DFT results

When a pair made of a H interstitial defect and Si incorporated on the In sublattice in zinc-blende InP (#216) (lowest-energy configuration for each charge state) is calculated with r2SCAN meta-GGA, the relaxation volume (charge 0) is -13.3 Å³, the slope of the formation energy with tensile biaxial strain in the (001) plane (charge 0) is 51 meV/%, the slope of the formation energy with tensile strain under uniaxial stress along [110] (charge 0, minimum over orientations) is 23 meV/% and the slope of the formation energy with tensile strain under uniaxial stress along [110] (charge 0, maximum over orientations) is 28 meV/%.
We ran HSE06 hybrid DFT on a pair made of a La monovacancy and Hf incorporated on the La sublattice in hexagonal La2O3 (lowest-energy configuration for each charge state) (remark: not checked against measurements) and found that its relaxation volume (charge -2, Fermi level at the valence band top) is 7.0 Å³, its relaxation volume (charge -2, Fermi level at the conduction band bottom) is 5.3 Å³, its slope of the formation energy with tensile biaxial strain in the (001) plane (charge -2, Fermi level at the valence band top) is -22 meV/%, its slope of the formation energy with tensile strain under uniaxial stress along [100] (charge -2, Fermi level at the valence band top, minimum over orientations) is -23 meV/% and its slope of the formation energy with tensile strain under uniaxial stress along [100] (charge -2, Fermi level at the valence band top, maximum over orientations) is 19 meV/%.
We ran DD-r2SCAN on a pair made of a Si monovacancy and B incorporated on the Si sublattice in 4H-CSi (lowest-energy configuration for each charge state) (remark: the spin is unsure; the pair may not be bound; not checked against measurements) and found that its relaxation volume (charge -3, Fermi level at the valence band top) is -1.6 Å³, its relaxation volume (charge -3, Fermi level at the conduction band bottom) is -3.1 Å³, its slope of the formation energy with tensile biaxial strain in the (001) plane (charge -3, Fermi level at the valence band top) is 157 meV/%, its slope of the formation energy with tensile strain under uniaxial stress along [100] (charge -3, Fermi level at the valence band top, minimum over orientations) is 32 meV/% and its slope of the formation energy with tensile strain under uniaxial stress along [100] (charge -3, Fermi level at the valence band top, maximum over orientations) is 87 meV/%.
We ran DD-r2SCAN on a Mn interstitial defect in cassiterite (O2Sn) (at the energy minimum of the migration path) (remark: not checked against measurements) and found that its relaxation volume (charge +2, Fermi level at the valence band top) is 11.0 Å³ and its relaxation volume (charge +2, Fermi level at the conduction band bottom) is 28.3 Å³.